DFT results

vacancy-compensated Gd-doped Pca2₁ ZrO2, Gd on 6.25% of cation sites and vacancies on 1.56% of O sites, in-plane lattice fixed to the polar phase's (001) plane at -3% biaxial strain, most stable orientation of this phase, one Zr30Gd2O63 special quasirandom structure; DFT-LDA (remark: not checked against measurements; 4f levels left out); calculated band gap (counting any defect levels): 3.5 eV
tetragonal (P42/nmc) Hf0.5Zr0.5O2 with Ga on 6.25% of the cation sites and compensating vacancies on 1.56% of the O sites, clamped to the polar phase's (001) plane at -3% biaxial strain, in its own lowest orientation, one quasi-random Hf15Zr15Ga2O63 cell; HSE06 on r²SCAN+rVV10 geometries (remark: not checked against measurements); calculated band gap (counting any defect levels): 5.7 eV
antipolar orthorhombic (Pbca) ZrO2 with Te on 6.25% of the cation sites, stress-free, one quasi-random Zr30Te2O64 cell; r²SCAN+rVV10 (remark: not checked against measurements); calculated band gap (counting any defect levels): 3.3 eV
wurtzite Al0.67Sc0.33N with 18.8% Zn on the cation sublattice compensated by V_N on 6.25% of N sites, cell and ions relaxed to zero stress, single Al23Sc16Zn9N45 SQS cell; HSE06 on r²SCAN+rVV10 geometries (remark: this method missed its lab check); calculated band gap (counting any defect levels): 2.2 eV
TiO2 in the α-PbO2 structure with 3 Ti replaced by Sn in a cell of 8 formula units, one special quasirandom structure, stress-free, space group P1; HSE06 on r²SCAN+rVV10 geometries (remark: not checked against measurements; the α-PbO2-type cell's phonons weren't tested); calculated band gap: 4.4 eV
(010)-oriented 180° domain boundary in polar orthorhombic ZrO2, space group Pca2_1, unflipped tetragonal pattern, in-register polar layers, under 0% (a) and -1.5% (b) strain orthogonal to the polar axis; HSE06 on r²SCAN+rVV10 geometries (remark: not checked against measurements); calculated band gap (of a single domain, on the supercell's k-mesh): 5.5 eV; calculated band gap (with the walls, on the supercell's k-mesh): 5.4 eV; valence band edge relative to a single domain's: 0.09 eV; conduction band edge relative to a single domain's: 0.02 eV
yttrium-doped zinc blende GaN, 33.3 at.% on the cation sublattice, cell and ions relaxed to zero stress, single Ga32Y16N48 SQS cell; r²SCAN+rVV10 (remark: the same calculation in HSE06 missed its lab check); calculated band gap (counting any defect levels): 2.2 eV
ZrO2 in the tetragonal P42/nmc structure with Y replacing 6.25% of the cations, charge-balanced by vacancies on 1.56% of the O sites, cell and ions relaxed to zero stress, single Zr30Y2O63 SQS cell; r²SCAN+rVV10 (remark: not checked against measurements); calculated band gap (counting any defect levels): 4.5 eV
wurtzite Al0.75Sc0.25N co-doped with 2.08% C and 2.08% O on the anion sublattice, cell and ions relaxed to zero stress, single Al36Sc12CN46O SQS cell; HSE06 hybrid DFT (remark: this method missed its lab check); calculated band gap (counting any defect levels): 3.9 eV
wurtzite-type AlN with calcium substituted on 4.17% and silicon on 4.17% of the cation sites, fully relaxed, one Al44Ca2Si2N48 SQS, lowest unconstrained polarization switching pathway found for 48 f.u.; HSE06 on r²SCAN+rVV10 geometries; calculated band gap (at the transition state): 4.7 eV
Ga-doped rocksalt Al0.83Sc0.17N with 16.7% of the cation sites substituted, cell and ions relaxed to zero stress, single Al32Sc8Ga8N48 SQS cell; HSE06 on r²SCAN+rVV10 geometries (remark: this method missed its lab check); calculated band gap (counting any defect levels): 3.6 eV
HfCl4 (P2/c); RPBE//rev-vdW-DF2 (remark: has imaginary modes; on a k-mesh that can miss the band edges); calculated band gap: 4.0 eV
Ruddlesden-Popper phase Sr2TiO4, epitaxial (001) film, 0% in-plane biaxial strain, I4/mmm symmetry; DD-PBE0 on r²SCAN+rVV10 geometries (remark: not checked against measurements); calculated band gap: 3.8 eV
Lu/Ta co-doped tetragonal ZrO2 (P42/nmc) with 6.25% Lu and 6.25% Ta on the cation sites, cell and ions relaxed to zero stress, single Zr28Lu2Ta2O64 SQS cell; HSE06 hybrid DFT (remark: not checked against measurements); calculated band gap (counting any defect levels): 5.6 eV
Y-doped wurtzite Al0.67Sc0.33N with Y on 4.17% of cation sites, cell and ions relaxed to zero stress, single Al30Sc16Y2N48 SQS cell; HSE06 hybrid DFT (remark: this method missed its lab check); calculated band gap (counting any defect levels): 4.5 eV
α-PbO2-type TiO2 with 2 In for Ti and 1 Mo for Ti in 8 formula units, lowest arrangement found, stress-free, space group P1; HSE06 on r²SCAN+rVV10 geometries (remark: not checked against measurements; the α-PbO2-type cell's phonons weren't tested); calculated band gap: 3.7 eV
brookite TiO2:Be (1 Be_Ti + 1 V_O per 8 f.u.), most stable configuration found, fully relaxed cell, P1 symmetry; HSE06 on r²SCAN+rVV10 geometries (remark: not checked against measurements; the brookite cell is partly reconstructed; the brookite cell's phonons weren't tested); calculated band gap: 4.0 eV
non-polar orthorhombic (Pbcn) HfO2 with Ce on 12.5% of the cation sites, with the dopants filling adjacent cation planes in turn, normal to the polar phase's a axis, variable-cell relaxation to zero stress, Hf28Ce4O64 supercell; HSE06 on r²SCAN+rVV10 geometries (remark: not checked against measurements); calculated band gap (counting any defect levels): 4.2 eV
tetragonal (P42/nmc) ZrO2 with Si on 6.25% of the cation sites, clamped to the polar phase's (001) plane at -2% biaxial strain, in its own lowest orientation, one quasi-random Zr30Si2O64 cell; HSE06 on r²SCAN+rVV10 geometries (remark: not checked against measurements); calculated band gap (counting any defect levels): 5.7 eV
a parallel bilayer of WS2 in AbA BcB stacking, at +1% biaxial strain, sites lettered from the bottom, anions in capitals; HSE06 on r²SCAN+rVV10 geometries (remark: not checked against measurements); calculated band gap: 1.6 eV
polar orthorhombic (Pca21) Hf0.5Zr0.5O2 with Ni on 6.25% of the cation sites and compensating vacancies on 3.12% of the O sites, stress-free, one quasi-random Hf15Zr15Ni2O62 cell; HSE06 hybrid DFT (remark: not checked against measurements); calculated band gap (counting any defect levels): 4.6 eV
TiO2 in the rutile structure with Ge occupying 1 of the Ti sites in 16 formula units, stress-free, space group Fmmm; HSE06 on r²SCAN+rVV10 geometries (remark: not checked against measurements); calculated band gap: 3.3 eV
anatase TiO2 co-doped with 1 Ca substituting for Ti and 2 interstitial H per 8 formula units, most stable configuration found, fully relaxed cell, P1 symmetry; HSE06 on r²SCAN+rVV10 geometries (remark: not checked against measurements); calculated band gap: 3.8 eV
Sc-doped wurtzite GaN with Sc on 33.3% of cation sites, (0001) layer under equibiaxial strain of +2%, one Ga32Sc16N48 special quasi-random cell, domain-wall-free polarity inversion through the h-BN-like layered structure; HSE06 on r²SCAN+rVV10 geometries; calculated band gap (at the transition state): 3.0 eV